Computed values

ZrTiTaGe2 (Cmmm) by optB88-vdW => formation energy -0.54 eV/atom
Sc7SnGeTe2 (Cm) by BEEF-vdW (remark: doubtful: it includes the strain energy of another functional's geometry) => formation energy -0.72 eV/atom
Ga4Al2N3AsP2 (R3) by MS1 => density of states N(E) averaged over approximately EF ± 0.4 eV 0.070 states/eV per atom
HfIn2 (I41/amd), (001) surface, 6.7 Å film by GGA-PBEsol => workfunction 4.14 eV
MgYAu2 (P6_3/mmc) by DFT-LDA => density of states N(E) averaged over approximately EF ± 0.2 eV 0.631 states/eV per atom
FeCoNi4 (Pmm2), (110) facet, 8.0 Å film by r2SCAN+rVV10 => workfunction 5.05 eV
BaSr8Ca4 (I4/m) by GGA-PBEsol => compression modulus 14 GPa
WAl3 (Pmm2), neutral tungsten vacancy defect (Vac(W)), 32-atom cell by r²SCAN => density of states N(E) averaged over approximately EF ± 0.4 eV 0.269 states/eV per atom